{"formula": "NaCdGe", "sg": "Imm2", "xc": "DFT (r2SCAN)", "interband ε2 (0.5 eV)": 8.9, "interband ε2 (0.75 eV)": 14, "interband ε2 (1 eV)": 15, "interband ε2 (1.25 eV)": 14, "interband ε2 (1.5 eV)": 13, "interband ε2 (2 eV)": 16}